Calculated properties

RPBE-D3//r2SCAN+rVV10 run on Hf(NEtMe)4 adsorbed on fluorinated rutile SnO2(110), with 4.7 terminal F and 4.7 bridging F per nm², undissociated, 0.58 molecules/nm² (remark: not checked against measurements; a lower structure may have been missed; depends on the slab's thickness; at best metastable, as a reacted form is lower in r2SCAN+rVV10) finished: binding energy to the surface (negative if bound) = -3.22 eV
harmonic transition-state theory on optB88-vdW//rev-vdW-DF2 run on Ir(CH₂CHCH₂)₃* → Ir(CH₂CHCH₂)₂(CH₂CHCH)* + H* on Ir(111) precovered with 5.6 CO/nm², cell cross-section 1.61 nm^2 (remark: the same calculation in rev-vdW-DF2 missed its lab check on clean surfaces' barriers; the barrier may be too high, as the path starts above the reactants' lowest state; any barrier to entering the layer is left out; may be too fast, as any rise to the separated fragments isn't counted) finished: log10 of the reactive sticking probability at 300 °C, assuming no blocking by the layer = -0.3
r2SCAN meta-GGA run on antipolar Pbca-HfO₂ with 9.38% of the host cations replaced by scandium and 9.38% by vanadium, fully relaxed Hf₂₆Sc₃V₃O₆₄ supercell, one special quasi-random structure (remark: not checked against measurements) finished: smallest of the three pseudocubic lattice parameters = 4.967 Å, intermediate pseudocubic lattice constant = 5.038 Å, longest pseudocubic lattice constant = 5.197 Å
HISS run on near-interface V_O–H complex for SiO₂ on Si₀.₇₅Ge₀.₂₅(110) pseudomorphically strained to Si, in the amorphous SiO₂, 0.3 Å away from interface 1 (remark: one site in one model; shallow levels aren't counted) finished: most stable defect charge state with the Fermi energy at the valence-band maximum of Si₀.₇₅Ge₀.₂₅ = 1 e, stable charge state at the CBM of Si₀.₇₅Ge₀.₂₅ = -1 e
r2SCAN meta-GGA run on interstitially incorporated In in amorphous Y₂O₃, total cell charge 0, mean over cells of the lowest-energy site (remark: not checked against measurements; a learned potential made the glass) finished: solution energy referenced to bulk In = 1.80 eV, solution energy relative to a free In atom = -0.60 eV
PBEsol on r2SCAN geometries run on cubic rhodium aluminide in Pm3̄m, cubic, vacancy-mediated Ge diffusion, Al-site substitutional–vacancy pair, vacancy also on the Al site (remark: not checked against measurements; an upper bound; activation energies built on it missed their lab check) finished: migration barrier in all three dimensions = 2.24 eV, highest transition-state energy among the impurity hops, referenced to the ground-state impurity–vacancy complex = 1.73 eV
RPBE//rev-vdW-DF2 run on acetylacetonate release SiI₃OC(CH₃)(CHC(CH₃)(O))* → acac* + SiI₃* on mixed Co/Si-terminated CoSi₂(110), acac: acetylacetonate (remark: a lower path, on which other bonds change too, may exist) finished: transition-state energy referenced to the vapour-phase reactant = 0.79 eV
RPBE run on Co diffusion along the (11-24)[1-100] symmetric tilt grain boundary in hcp Ru (remark: the same calculation in r2SCAN missed its lab check) finished: Co_Ru–V_Ru pair migration barrier along [11̄00] = 1.83 eV, Co_Ru–V_Ru pair migration barrier along [224̄3̄] = 1.49 eV, activation energy for migration of the Co interstitial or interstitialcy along [11̄00] = 2.06 eV, activation energy for migration of the Co interstitial or interstitialcy along [224̄3̄] = 1.83 eV
HSE06 ΔSCF on r2SCAN geometries run on amorphous indium-zinc oxide (1:5 In:Zn), O atom (neighbours Zn at 1.90 Å (which has 4 O), Zn at 1.95 Å (4 O), In at 2.06 Å (5 O); 2.81 Å from the defect) at an O vacancy holding two H (charge 0; as two H on metals; the missing O was bonded to 4 Zn; nearest metals Zn at 1.9 Å, Zn at 1.9 Å, Zn at 2.3 Å, Zn at 2.4 Å and Zn at 3.1 Å) (remark: not checked against measurements; a learned potential made the glass) finished: oxygen 1s core-level binding energy minus its mean value in the film without defects = -0.68 eV
PBEsol ΔSCF on r2SCAN+rVV10 geometries run on pristine wurtzite ZnO(101̄0), C atom (in C3H9Si; bonded to 3 H and Si; C-Si 1.86 Å; one of 2 alike) of reacted SiMe3Cl (split into C3H9Si (on O) and Cl (on Zn)), at a coverage of 0.75/nm² (remark: its lab check passed, but had no case like this; other products may be lower) finished: binding energy E_b of the carbon 1s level with respect to the vacuum level of the surface without adsorbates (calibrated to one measured line) = 289.10 eV
HSE06 on r2SCAN geometries run on amorphous gallium-zinc oxide (5:1 Ga:Zn), O atom (bonded to 3 Ga; 3.00 Å from the defect) at an O vacancy (charge +2; the missing O was bonded to 3 Ga; nearest metals Ga at 1.5 Å, Ga at 2.0 Å, Ga at 2.8 Å, Ga at 3.0 Å and Ga at 3.4 Å) (remark: such values missed their lab check; a learned potential made the glass) finished: ¹⁷O quadrupolar coupling constant C_Q = 6.38 MHz
optB88-vdW//rev-vdW-DF2 run on the reaction Co(tmeda)Cl2* + BH2* → Co(tmeda)Cl* + BH2Cl* on Co(0001), tmeda: tetramethylethylenediamine (remark: the same calculation in rev-vdW-DF2 missed its lab check; a bond is so stretched that an adsorbate may be little more than its pieces; the barrier may be far too high, as the path may not begin at the reactant's lowest pose; the path's real top is probably higher; only an estimate, as no saddle converged; further bonds break past the saddle) finished: activation energy E_a (reference: reactants adsorbed separately) = 1.68 eV